{"compound": "RhSi", "space_group": "Pnma, no. 62", "system": "freestanding 0.46-nm-thick (010)-oriented thin film, conduction along [100] at 300 K, 3 atomic planes thick", "method": "PBEsol on rescaled r²SCAN geometries", "remark": "not checked against measurements; functionals differ widely on its moments", "ballistic conductance divided by width (Gb/W) [G₀/nm]": 3.03, "ballistic conductance per unit area [×10¹⁵ S/m²]": 0.509, "area-normalized ballistic conductance relative to bulk": 4.26, "σ/σ_bulk (same constant τ)": 5.96}
{"compound": "Si3Ge in the P-4m2 structure with 3.12% substitution of Ge by In (3.8×10²⁰ cm⁻³)", "system": "long-range-ordered alloy, periodic impurities in the neutral charge state, lattice vectors from r2SCAN before doping, defect point group -42m", "method": "r2SCAN", "remark": "not checked against measurements", "average distance from In to its nearest neighbors [Å]": 2.516, "deviation of the indium position from the ideal site [Å]": 0.00, "mean NN distance dNN of the replaced atom (undoped host) [Å]": 2.396}